Calculated properties

HSE06 ΔSCF predicts that an Al atom (bonded to 4 O at 1.70 to 1.84 Å; 2.6 Å from the defect's centre; 4.4 Å into the amorphous Al2O3 from the interface) at an O vacancy (charge +2; 5.1 Å into the amorphous Al2O3 from the interface) in a stack of non-crystalline HfO₂ layer over a non-crystalline Al₂O₃ underlayer (remark: atoms' shifts narrowly missed their lab check; one small model of the interface; includes a wider rearrangement of the stack; the frozen core made Al's shifts 12% off in test molecules) has a ΔBE (Al 2p, same atom, with defect minus without) of 1.57 eV.